The etch step (*Si)GeH2F + H2O(g) → *SiH + GeH2F(OH)(g) (H2O breaking the last Ge-Si back bond) on (111) surface of silicon with every outermost atom terminated by a single hydrogen atom (A_cell = 1.15 nm²) was studied in rev-vdW-DF2//r²SCAN+rVV10 (remark: not checked against measurements), where its binding energy of the reactant to the surface (negative if bound) equals -0.28 eV, its reaction energy from separated reactants to separated products equals 0.18 eV, its energy of reaction from infinitely separated reactants to surface-bound products prior to desorption equals 0.01 eV and its energy required to desorb the volatile reaction product equals 0.17 eV.
The ligand transfer F* + GeCl4 → Cl* + GeFCl3, which hands Cl to a top Si atom (originally bonded to 3 O and 1 F) on α-cristobalite SiO2(101) with an F coverage of 4.9 nm⁻² (1.63 nm² slab cell) was studied in rev-vdW-DF2//r²SCAN+rVV10 (remark: not checked against measurements), where its initial-state adsorption energy E_ads (negative values indicate binding) equals -0.30 eV, its reaction energy from the separated reactants to the separated products equals 0.60 eV, its energy change from the separated reactants to the products as adsorbed, desorption not included equals 0.38 eV and its reaction energy of the product desorption step equals 0.22 eV.